Computed values

Q: What does rev-vdW-DF2 give for the reaction star-C4* → CCC* + C* on Mo(110) (star-C4: three bare carbon atoms around a fourth) (remark: not checked against measurements)?
A: The energy of reaction with all species adsorbed separately is -1.58 eV.

Task: estimate the r2SCAN+rVV10//rev-vdW-DF2 result for the reaction Ru(hfac)2(CO)2* → Ru(CF3C(O)CC(CF3)O)(hfac)(CO)2* + H* on Ru(0001) (hfac: hexafluoroacetylacetonate) (remark: this method puts whole depositions too far uphill).
Answer: energy of reaction with all species adsorbed separately -0.98 eV